DFT results

When TaTi3Co12 (Immm) is calculated with GGA-PBEsol, the ρ is 9.368 g/cm^3, the mean nearest-neighbor separation is 2.501 Å, the lattice parameter a is 5.036 Å, the cell parameter along the b axis is 7.212 Å, the c is 10.07 Å and the mean separation ⟨d⟩ between titanium and its 12 closest neighbors is 2.523 Å. We ran GGA-PBEsol on Nb9AlB17 (C2/m) (dopants far apart) and found that its N(E) within ~0.4 eV of E_F is 0.340 states/eV per atom and its pair binding energy (negative = bound) is -0.383 eV. When the neutral V_Sr defect in SrRhAuGa2 (P4/nmm) (30-atom simulation cell) is calculated with r²SCAN, the N(E) within ~0.4 eV of E_F is 0.393 states/eV per atom. We ran HSE06+D3(BJ) on a sheet of In4S3Se3 (Pm) (1 layer) (remark: doubtful: it includes the strain energy of another functional's geometry) and found that its formation energy per atom is -0.59 eV per atom.